First-principles data

formula & method & remark & thermodynamic energy threshold E_thr at 0 K [eV] \\
\hline
the gas-phase dissociative ionization e⁻ + GeCl2(OH)2 → GeCl2(OH)⁺ + OH + 2 e⁻ & B2GP-PLYP-D3(BJ)//ωB97X-D3(BJ) & not checked against measurements & 12.46 \\